RhGa₂Sn (space group Cmcm); r2SCAN meta-GGA; density of states at the Fermi energy including spin-orbit interaction: 0.29 per eV per atom
FeCo₃Ir₄ (space group I4/mmm); r2SCAN meta-GGA; density of states at the Fermi energy including spin-orbit interaction: 1.00 per eV per atom; cohesive energy including spin-orbit coupling: 5.50 eV per atom
Sc₃HfAl₈ (space group R3m); r2SCAN meta-GGA; density of states at the Fermi energy including spin-orbit interaction: 0.39 per eV per atom; cohesive energy including spin-orbit coupling: 4.42 eV per atom
NbMo₄Ir₅ (space group P4/mmm); r2SCAN meta-GGA; density of states at the Fermi energy including spin-orbit interaction: 0.56 per eV per atom
Co2Te2BrCl (space group Pmm2); r2SCAN+rVV10; density of states at the Fermi energy including spin-orbit interaction: 0.17 per eV per atom
Hf₅Ir₆Zn (space group Immm); r2SCAN meta-GGA; density of states at the Fermi energy including spin-orbit interaction: 0.41 per eV per atom; cohesive energy including spin-orbit coupling: 6.74 eV per atom
Hf3Co2Ir (space group Cmmm); r2SCAN meta-GGA; density of states at the Fermi energy including spin-orbit interaction: 0.46 per eV per atom; cohesive energy including spin-orbit coupling: 6.26 eV per atom
Ba₂InBi₄ (space group I4/mmm); r2SCAN+rVV10; density of states at the Fermi energy including spin-orbit interaction: 0.46 per eV per atom
ZnCoIrO₆ (space group P3̄1c); r2SCAN+U; density of states at the Fermi energy including spin-orbit interaction: 0.40 per eV per atom
MnIrSi (space group Pnma); r2SCAN meta-GGA; density of states at the Fermi energy including spin-orbit interaction: 0.05 per eV per atom; cohesive energy including spin-orbit coupling: 5.46 eV per atom
La₂Ni₄GeSb₃ (space group P4̄m2); r2SCAN meta-GGA; density of states at the Fermi energy including spin-orbit interaction: 0.49 per eV per atom
Ba₂Ag₃Au₄In (space group P4̄m2); r2SCAN meta-GGA; density of states at the Fermi energy including spin-orbit interaction: 0.33 per eV per atom